Computed values

At the ωB97M-V//r2SCAN+rVV10 level, the reaction [C2F3O2]* + Mo(CO)6 → [C2F3O2]Mo(CO)5* + CO at a full inhibitor layer of CF3COOH (bound by CF3COOH + OH* → C2O2F3* + H2O; 3.4 per nm²), less one molecule per cell, on amorphous SiO2 with 4.1 OH per nm² (1.45 nm² cell) (remark: not checked against measurements; an unconfirmed saddle; one patch of a glass that a learned potential made; the slab has a lower form) shows an ETS relative to the separated reactants of 0.79 eV and an energy barrier with respect to the adsorbed state of 1.48 eV.
At the RPBE//r2SCAN+rVV10 level, the reaction Mo(NMe2)4 → Mo(NMe2)3* + NMe2* (Mo(NMe2)4 = tetrakis(dimethylamido)molybdenum) on bare W(110) slab (A = 1.13 nm² per cell) (remark: r2SCAN+rVV10 missed its lab check on barriers; a higher saddle may lie on the way; other bonds change too) shows an ETS relative to the separated reactants of -0.75 eV.
At the optB88-vdW//r2SCAN+rVV10 level, the reaction RuO4 → RuO4* (between the inhibitors) at a full inhibitor layer of butanethiol (bound by BuSH → C4H9S* + ½ H2; 5.7 per nm²) on bare Ru(0001) slab (A = 1.57 nm² per cell) (remark: not checked against measurements; the inhibitors move aside, over an unknown barrier; the top may be a constrained point on the way into the layer) shows an ETS relative to the separated reactants of 0.15 eV.
At the r2SCAN+rVV10 level, the reaction N-H* + Ru(EtCp)2 → N-Ru(EtCp)* + EtCpH (Ru(EtCp)2 = bis(ethylcyclopentadienyl)ruthenium) at a full inhibitor layer of 1,2,4-triazole (bound by triazole + NH2* → C2H2N3* + NH3; 3.4 per nm²) on amorphous Si₃N₄ with 4.3×10¹⁴ cm⁻² NH₂ and 4.3×10¹⁴ cm⁻² NH (A = 1.16 nm² per cell) (remark: not checked against measurements; its edge-sharing tetrahedra may be unusually reactive; one patch of a glass that a learned potential made; the slab has a lower form) shows an ETS relative to the separated reactants of 2.36 eV, an energy barrier with respect to the adsorbed state of 3.24 eV, an increase in TS energy caused by the inhibitor, relative to the uninhibited surface, each at its best site of 0.74 eV, an energy change of reaction from isolated reactants to adsorbed products of 1.14 eV and a net reaction energy with reactants and products at infinite separation of 2.08 eV.